Simulation summary

Crystal, Space group, System, Method, Remark, Result
CoNi2Cu2Al5, P4mm, "Mn substituting for Cu (next to 8 Al, 5 Cu and 1 Ni), 1 in 8", DFT (r2SCAN), -, density of states within about 0.4 eV of the Fermi level 0.336 states/eV per atom; spin polarisation near the Fermi level -7.02 %; largest spin moment on one atom 2.365 μB
Sc2Mn3Zn2Cd2, No. 42, -, hybrid DFT (HSE06), -, density of states within about 0.4 eV of the Fermi level 0.424 states/eV per atom; energy of mixing from Sc2Mn3Zn4 and Sc2Mn3Cd4 in the Fmmm structure 340.1 meV/atom
HfRhPtAl, No. 119, "silicon incorporated on the aluminum sublattice (Si(Al)), 1 in 8", DFT (PBEsol), -, density of states within about 0.4 eV of the Fermi level 0.472 states/eV per atom
TaNbC2, No. 187, "silicon incorporated on the carbon sublattice (Si(C)) (next to 3 Nb and 2 Ta), 1 in 16", DFT (LDA), doubtful, density of states within about 0.4 eV of the Fermi level 0.392 states/eV per atom
Ba2SrPd4Sn3, No. 115, "neutral palladium vacancy (V(Pd)) (site 2 of 3), 30-atom cell", hybrid DFT (HSE06), -, density of states within about 0.4 eV of the Fermi level 0.497 states/eV per atom
NbNiSi, No. 62, -, BEEF-vdW, -, density of states within about 0.4 eV of the Fermi level 0.617 states/eV per atom
CaGeN, No. 129, -, DFT (PBEsol), -, density of states within about 0.4 eV of the Fermi level 0.169 states/eV per atom
Sc2CoRh3Sn2, No. 69, -, DFT (r2SCAN), -, density of states within about 0.4 eV of the Fermi level 0.595 states/eV per atom; shear modulus (Hill average) 62.44 GPa; Young's modulus (Hill average) 166.1 GPa; energy of mixing from ScCo2Sn and ScRh2Sn in the P4/mmm structure 36.69 meV/atom; Poisson's ratio (Hill average) 0.330; longitudinal speed of sound in a polycrystal 5.238 km/s
IrNi6Cu, No. 123, "iron incorporated on the nickel sublattice (Fe(Ni)) (next to 4 Ir and 8 Ni), 1 in 24", DFT (r2SCAN), -, density of states within about 0.4 eV of the Fermi level 1.006 states/eV per atom; spin polarisation near the Fermi level -46.58 %; largest spin moment on one atom 2.992 μB
LaRh2Zn5, Immm, "Ag substituting for Zn (9-fold site), 1 in 20", HISS, -, density of states within about 0.4 eV of the Fermi level 0.357 states/eV per atom
Ir2RhCoAl4, No. 166, "germanium incorporated on the aluminum sublattice (Ge(Al)) (next to 6 Al, 3 Co, 4 Ir and 1 Rh), 1 in 16", DFT (PBEsol), -, density of states within about 0.4 eV of the Fermi level 0.427 states/eV per atom; spin polarisation near the Fermi level 8.76 %; largest spin moment on one atom 0.220 μB
Nb7Au, No. 123, "scandium incorporated on the niobium sublattice (Sc(Nb)) (site 3 of 3), 1 in 28", DFT (PBEsol), -, density of states within about 0.4 eV of the Fermi level 0.895 states/eV per atom
Rh2In2Sn, No. 127, -, HSE12s, -, density of states within about 0.4 eV of the Fermi level 0.322 states/eV per atom
LaAuGa2, R-3m, "neutral Ga-on-Au antisite, 32-atom cell", DFT (r2SCAN), -, density of states within about 0.4 eV of the Fermi level 0.422 states/eV per atom
Ti2WGe2, No. 127, "zirconium incorporated on the titanium sublattice (Zr(Ti)), 1 in 12", DFT (r2SCAN), -, density of states within about 0.4 eV of the Fermi level 0.404 states/eV per atom
Y3NbRu4, P4/mmm, "Co substituting for Ru (8-fold site), 1 in 16", DFT (r2SCAN), -, density of states within about 0.4 eV of the Fermi level 0.459 states/eV per atom
Ti3IrCo2, No. 164, -, hybrid DFT (HSE06), -, density of states within about 0.4 eV of the Fermi level 0.380 states/eV per atom; spin polarisation near the Fermi level 59.37 %; largest spin moment on one atom 1.817 μB
Y2HfRh2, No. 127, -, mBEEF, -, density of states within about 0.4 eV of the Fermi level 0.753 states/eV per atom
PdAu7, No. 225, "cadmium incorporated on the palladium sublattice (Cd(Pd)), 1 in 4", hybrid DFT (HSE06), -, density of states within about 0.4 eV of the Fermi level 0.233 states/eV per atom
MgMoPd6, P4/mmm, "neutral Mg vacancy, 32-atom cell", DFT (PBEsol), -, density of states within about 0.4 eV of the Fermi level 0.701 states/eV per atom
Cu7Zn2, No. 189, "neutral zinc antisite on the copper site (Zn(Cu)) (13-fold site), 27-atom cell", DFT (r2SCAN), -, density of states within about 0.4 eV of the Fermi level 0.279 states/eV per atom
PdZn3, No. 12, "neutral palladium vacancy (V(Pd)), 32-atom cell", DFT (r2SCAN), -, density of states within about 0.4 eV of the Fermi level 0.283 states/eV per atom
La2Pd2Cu, No. 12, "silver incorporated on the copper sublattice (Ag(Cu)), 1 in 6", TM, -, density of states within about 0.4 eV of the Fermi level 0.756 states/eV per atom
Fe4IrCoSi2, No. 115, "aluminum incorporated on the silicon sublattice (Al(Si)), 1 in 8", DFT (PBEsol), "doubtful: the average over energy may be far from the value at the Fermi level itself, and can even change the other way", density of states within about 0.4 eV of the Fermi level 0.576 states/eV per atom; spin polarisation near the Fermi level -9.54 %